alpha-cristobalite SiO2 (101) surface, single silanol coverage 4.9 /nm², reaction O-AlEt2* + OH → O-AlEt(OH)* + Et (ligand's substitution by a radical; following O-H* + AlEt3 → O-AlEt2* + C2H6; the grafted Al is bonded to one O and one OH of the surface), 1.63 nm² simulation cell | ωB97M-V//r2SCAN+rVV10 with a CCSD(T) cluster correction (remark: not checked against measurements; the surface has already gained unpaired spins) | adsorption energy before reaction (negative if bound) -2.46 eV
Si(110), with one H on each top Si atom, reaction Si-H* + AlMe3 → Si-AlMe2* + CH4 (ligand exchange on a hydrogen-ended surface), 1.25 nm² cell | HSE06-D3(BJ)//r2SCAN+rVV10 (remark: not checked against measurements) | reactant adsorption energy (negative if bound) -0.55 eV | net energy change from isolated reactants to isolated products -0.80 eV | pre-desorption reaction energy E_rxn (vs. separated reactants) -0.96 eV | desorption energy E_des of the gaseous product 0.16 eV
Ge(111):H (1 H per top Ge), etch step (*Ge)SiF3 + HF(g) → *GeH + SiF4(g) (HF breaking the last Si-Ge back bond), lateral cell size: 1.25 nm² | RPBE//r2SCAN+rVV10 (remark: not checked against measurements) | reactant adsorption energy (negative if bound) 0.03 eV | net energy change from isolated reactants to isolated products -1.13 eV | energy change on forming the adsorbed products from the separated reactants -1.01 eV | desorption energy of the gas-phase product -0.12 eV